| formula | space group | case | theory | remark | result |
|---|---|---|---|---|---|
| hexagonal tungsten molybdenum nitride (W<sub>5</sub>MoN<sub>6</sub>) | P-6m2 | - | rev-vdW-DF2 | - | average DOS within approximately ±0.4 eV of the Fermi level 0.518 states/eV per atom |
| tetragonal Hf-Pd-Al compound HfPd<sub>2</sub>Al | P4/mmm | - | M06-SX | - | average DOS within approximately ±0.4 eV of the Fermi level 0.423 states/eV per atom |
| TaVPd10 | C2/m | on the lattice of HfTaPd10 | PBEsol | - | average DOS within approximately ±0.4 eV of the Fermi level 0.806 states/eV per atom; degree of spin polarisation around E<sub>F</sub> 20.25 %; largest on-site spin moment 1.063 μ_B |
| alpha-Ti | P6<sub>3</sub>/mmc | - | WC | - | average DOS within approximately ±0.4 eV of the Fermi level 1.298 states/eV per atom |
| trigonal Ti<sub>2</sub>CO | P-3m1 | - | PBEsol | - | average DOS within approximately ±0.4 eV of the Fermi level 0.480 states/eV per atom; Voigt–Reuss–Hill shear modulus 127.1 GPa; Young's modulus (Voigt–Reuss–Hill average) 323.0 GPa; single-crystal elastic constant C11 387.0 GPa; single-crystal elastic constant C12 134.1 GPa; single-crystal elastic constant C13 172.9 GPa |
| orthorhombic Hf-Nb-Mo-In compound Hf<sub>6</sub>Nb<sub>2</sub>MoIn<sub>3</sub> | Cmmm | - | optPBE-vdW | - | average DOS within approximately ±0.4 eV of the Fermi level 0.837 states/eV per atom |
| tetragonal La-Zn-Al-In compound La<sub>6</sub>Zn<sub>4</sub>AlIn | I4/mmm | - | HSE06 | - | average DOS within approximately ±0.4 eV of the Fermi level 0.768 states/eV per atom |
| monoclinic BaNbP<sub>2</sub>O<sub>8</sub> | C2/m | uniaxial strain ∥ [100]: +2.25%, transverse dimensions constant | LDA | doubtful: a missing or small moment may come from starting with too little spin, or none | average DOS within approximately ±0.4 eV of the Fermi level 0.529 states/eV per atom |
| orthorhombic V-Mo-Cr compound V<sub>2</sub>MoCr | Immm | - | r2SCAN | - | average DOS within approximately ±0.4 eV of the Fermi level 0.953 states/eV per atom |
| orthorhombic titanium nickel boride (TiNiB<sub>4</sub>) | Cmmm | - | HSE06 | - | average DOS within approximately ±0.4 eV of the Fermi level 0.203 states/eV per atom |
| tetragonal Sc-Mn-Fe-Au compound Sc<sub>2</sub>MnFeAu<sub>8</sub> | I4/mmm | - | v2-sregTM | - | average DOS within approximately ±0.4 eV of the Fermi level 0.491 states/eV per atom; degree of spin polarisation around E<sub>F</sub> -24.49 %; largest on-site spin moment 4.022 μ_B |
| cubic aluminum indium telluride (Al<sub>3</sub>InTe<sub>4</sub>) | Pm-3m | - | PBEsol | - | average DOS within approximately ±0.4 eV of the Fermi level 0.385 states/eV per atom; highest Γ-point phonon frequency of the simulation cell 156.5 1/cm; E<sub>mix</sub> (ref. InTe and AlTe, both Fm-3m) 30.36 meV atom⁻¹ |